Formula & Symmetry & Theory & Result \\
\hline
Ca$_{5}$InSn$_{4}$ intermetallic & P4/mmm & r²SCAN & mean net atomic charge of Ca from Bader analysis 1.30 e; mean net atomic charge of In from Bader analysis -1.26 e; mean net atomic charge of Sn from Bader analysis -1.32 e \\
ZnGa$_{4}$ intermetallic & Fmmm & r²SCAN & imaginary part of the interband dielectric function at 3 eV 4.4; imaginary part of the interband dielectric function at 5 eV 1.2 \\
C$_{11}$H$_{12}$N$_{4}$ & P$\bar{1}$ & r²SCAN+rVV10 & bulk modulus divided by modulus of rigidity 2.10; longitudinal wave speed c$_{L}$ 3.82 km s⁻¹; transverse speed of sound 2.06 km s⁻¹; average acoustic velocity 2.30 km s⁻¹; Debye temperature 328 K; minimal lattice thermal conductivity (k$_{min}$) 1.0 W/mK \\
Li$_{3}$Co$_{3}$FeO$_{8}$ (lithium cobalt iron oxide) & C2/m & HSE & largest unsigned sphere-projected magnetic moment among iron sites 1.87 μ_B \\
ZnIn2GaSn2 & Ibam & r²SCAN & V/N 24.6 Å³ per atom \\
Na$_{2}$TlMnF$_{8}$ (sodium thallium manganese fluoride) & C2/m & r²SCAN+U & V/N 13.9 Å³ per atom \\
TiICl2 & P-1, no. 2 & r²SCAN+U+rVV10 shifted to the HSE06 gap & computed absorption onset relative to the band gap 0.07 eV; photon energy at which the direct absorption coefficient reaches 10 μm⁻¹ 3.45 eV; direct absorption coefficient at 589 nm 0.00 per μm; ideal PCE at 0.5 μm absorber thickness (direct transitions only) 11.9 % \\
Pd$_{3}$Pt$_{5}$ intermetallic & P4/mmm & r²SCAN & imaginary part of the interband dielectric function at 0.5 eV 101; imaginary part of the interband dielectric function at 0.75 eV 66; imaginary part of the interband dielectric function at 1 eV 47; imaginary part of the interband dielectric function at 1.25 eV 38; imaginary part of the interband dielectric function at 1.5 eV 31; imaginary part of the interband dielectric function at 2 eV 20 \\
MgNiIr2 & Cm & r²SCAN & ρ × λ (worst axis) 18.0 ×10⁻¹⁶ Ω m² \\
SrMgZn$_{2}$In intermetallic & Imm2 & r²SCAN & bare intraband plasma frequency ħω_p 5.76 eV; smallest eigenvalue of the unscreened plasma frequency tensor 5.06 eV; energy of the lowest plasmon mode 11.00 eV; −ε$_{1}$/ε$_{2}$ at 633 nm 0.20; percentage of solar radiation absorbed by an opaque slab 34 %; daylight transmission at 10 nm thickness 25 % \\
Mg$_{6}$FeVO$_{8}$ (magnesium iron vanadium oxide) & Cmmm & r²SCAN+U & Fe-site V$_{zz}$ 20.1 ×10²¹ V/m²; Fe-site field-gradient asymmetry parameter 0.06; V-site V$_{zz}$ 0.027 ×10²¹ V/m²; V-site field-gradient asymmetry parameter 0.62; absolute value of the nuclear quadrupole coupling constant of vanadium 0.034 MHz; V NQR frequency ν$_{NQR}$ (highest line) 0.007 MHz \\
Rb$_{2}$PaU$_{3}$O$_{12}$ (rubidium protactinium uranium oxide) & R$\bar{3}$m & HSE & largest unsigned sphere-projected magnetic moment among uranium sites 0.85 μ_B \\
MgNiPt$_{2}$Ti$_{2}$Zn$_{2}$ & P$\bar{4}$m2 & r²SCAN & ⟨V$_{Bader}$⟩(Mg) 5.4 Å³; ⟨V$_{Bader}$⟩(Ti) 10.2 Å³; ⟨V$_{Bader}$⟩(Ni) 13.6 Å³; ⟨V$_{Bader}$⟩(Pt) 25.0 Å³; ⟨V$_{Bader}$⟩(Zn) 13.4 Å³ \\
ZnCrN$_{2}$ (zinc chromium nitride) & I$\bar{4}$2d & r²SCAN & imaginary part of the interband dielectric function at 0.5 eV 7.6; imaginary part of the interband dielectric function at 0.75 eV 5.6; imaginary part of the interband dielectric function at 1 eV 5.7; imaginary part of the interband dielectric function at 1.25 eV 15; imaginary part of the interband dielectric function at 1.5 eV 15; imaginary part of the interband dielectric function at 2 eV 8.8 \\
C$_{6}$H$_{18}$Cl$_{2}$N$_{18}$NiO$_{4}$ & P3 & HSE & computed minimum direct band gap 5.48 eV \\
Rb2AgAsCl6 & Fm-3m & r²SCAN+rVV10 & mean net atomic charge of Rb from Bader analysis 0.89 e; mean net atomic charge of Ag from Bader analysis 0.66 e; mean net atomic charge of As from Bader analysis 1.32 e; mean net atomic charge of Cl from Bader analysis -0.63 e \\
TlTaS$_{3}$ (thallium tantalum sulfide) & Pnma & r²SCAN & ⟨V$_{Bader}$⟩(Tl) 27.1 Å³; ⟨V$_{Bader}$⟩(Ta) 12.2 Å³; ⟨V$_{Bader}$⟩(S) 26.5 Å³ \\
SrSn3Se4 & Pm & r²SCAN+rVV10 & ΔE(VB1–VB2) 0.25 eV \\
B$_{2}$MnO$_{6}$Sr$_{2}$ & R$\bar{3}$m & r²SCAN+U & n(Mn 3d) per atom summed over filled states 5.2; barycentre of the filled part of the Mn 3d band referenced to the valence band edge E$_{v}$ -2.28 eV; n(B 2p) per atom summed over filled states 1.0; barycentre of the filled part of the B 2p band referenced to the valence band edge E$_{v}$ -5.75 eV; n(O 2p) per atom summed over filled states 5.1; barycentre of the filled part of the O 2p band referenced to the valence band edge E$_{v}$ -4.03 eV \\
MnRh2Zn & P4/mmm & r²SCAN & minimum Mn–Rh interatomic distance 2.60 Å; minimum Rh–Zn interatomic distance 2.60 Å \\
CsRbNaBi intermetallic & P$\bar{3}$m1 & r²SCAN+rVV10 shifted to the HSE06 gap & computed absorption onset relative to the band gap 0.27 eV; photon energy at which the direct absorption coefficient reaches 10 μm⁻¹ 1.73 eV; direct absorption coefficient at 589 nm 29 per μm; ideal PCE at 0.5 μm absorber thickness (direct transitions only) 12.4 % \\
Mg(NH3)(H5BN)2 & P21/c & r²SCAN+rVV10 & computed minimum direct band gap 5.67 eV \\
Ba5Ga5Pb & P-6m2 & r²SCAN & R(450 nm) 50 %; R(550 nm) 50 %; R(633 nm) 52 %; R(650 nm) 52 % \\
caesium hexachloroniobate(V) & C2/c & r²SCAN+rVV10 shifted to the HSE06 gap & photon energy at which the direct absorption coefficient reaches 1 μm⁻¹ 3.48 eV; computed absorption onset relative to the band gap 0.08 eV; photon energy at which the direct absorption coefficient reaches 10 μm⁻¹ 3.56 eV; direct absorption coefficient at 589 nm 0.00 per μm; ideal PCE at 0.5 μm absorber thickness (direct transitions only) 1.4 % \\